Computed values

r2SCAN predicts that VGeO₄ in #82 has an elastic constant C44 of 8.59 GPa, a largest spin moment on one atom of 0.798 μB, a Poisson's ratio (Hill average) of 0.237, a longitudinal speed of sound in a polycrystal of 3.425 km/s, a transverse speed of sound in a polycrystal of 2.010 km/s and an elastic Debye temperature of 254.1 K. PET-OMAD-S (machine-learned potential) predicts that magnesium nitride (Mg₃N₂) in #194 has an elastic constant C44 of 82.95 GPa, a Poisson's ratio (Hill average) of 0.231, a longitudinal speed of sound in a polycrystal of 8.869 km/s, a transverse speed of sound in a polycrystal of 5.245 km/s and an elastic Debye temperature of 743.5 K.